First-principles data

SrHfTeO6(0001) slab (space group P312) | r²SCAN | ionization energy 5.18 eV
Mg8Hg3SnTe12 (space group Cm) | HSEsol | calculated Eg (with SOC) 0.79 eV | density ρ 5.01 g/cm³ | ΔE vs. competing phases 51 meV atom⁻¹
In2Hf3O9 (space group C2) | HSE | calculated band gap Eg 4.55 eV
Ba2YInO3 (space group P4/nmm) | r²SCAN | γ (most stable face and termination) 0.42 J m⁻²
NaGeSi2As3 (space group C2/m) | r²SCAN+rVV10 | average volume per atom 23.3 Å³/atom
LaCu16Zn8Ge7S31Br (space group Cm) | B3LYP | enthalpy of formation -0.65 eV atom⁻¹
AlPO4 (space group P-1) | HSE | calculated minimum vertical gap between the valence and conduction bands 7.56 eV
V5Mn2Ru (space group P4/mmm) | r²SCAN | net magnetization 0.08 Bohr magnetons per atom
Li3B13N13 (space group Pm) | r²SCAN+rVV10 | net magnetization 0.00 Bohr magnetons per atom
Mo2Te3 (space group C2/m) | r²SCAN+rVV10 | density ρ 7.60 g/cm³ | ΔE vs. competing phases 72 meV atom⁻¹ | cohesive energy per atom 4.09 eV atom⁻¹ | DOS(EF) 0.38 per eV per atom
Sc2GeO5 (space group C2/c), (310) surface | r²SCAN | surface formation energy 1.15 J m⁻²
ScZrGe2 (space group P2/c) | r²SCAN+rVV10 | shear elastic modulus 66 GPa | modulus of elasticity in tension 165 GPa